{"compound": "cubic cesium chloride", "space_group": "F-43m", "method": "DFT-r2SCAN", "remark": "doubtful: it includes the strain energy of another functional's geometry", "total energy with respect to the CsCl structure type [meV atom⁻¹]": 128.9}